{"formula": "Ca2F6Mg", "sg": "P-31m", "case": "+1.5% uniaxial strain parallel to [0001]", "xc": "N12-SX", "calculated minimum direct band gap [eV]": 9.304}